Within the study of a defect in DD-RSH-CAM (with r2SCAN+rVV10's lattice and size correction), the Sn self-interstitial (Sn_i) in SnGe7Te8 (R3m) is found to have an E_C − E_D (DD-RSH-CAM) of 0.39 eV, a defect acceptor level above the VBM (DD-RSH-CAM) of 0.18 eV and a DD-RSH-CAM energy separation between the deepest defect level and the nearer of the VBM and CBM of 0.18 eV. An In monovacancy (V_In) in In7AlAs8 (F-43m) was studied in a hydrogen-like model (on r2SCAN+rVV10's band mass) (remark: a hydrogen-like estimate), where its E_C − E_D (DD-RSH-CAM) equals 0.00 eV and its DD-RSH-CAM energy separation between the deepest defect level and the nearer of the VBM and CBM equals 0.00 eV. A Cl-on-O substitution (Cl_O) in zirconia (ZrO2) (Pca21) was studied in the study of a defect in DD-RSH-CAM (with r2SCAN's lattice and size correction), where its E_C − E_D (DD-RSH-CAM) equals 0.83 eV, its defect acceptor level above the VBM (DD-RSH-CAM) equals 5.62 eV and its DD-RSH-CAM energy separation between the deepest defect level and the nearer of the VBM and CBM equals 0.83 eV. Within a hydrogen-like model (on r2SCAN's band mass), a Cu interstitial defect (Cu_i) in Zn5Al2S8 (I-4m2) (remark: a hydrogen-like estimate) is found to have an E_C − E_D (DD-RSH-CAM) of 0.05 eV.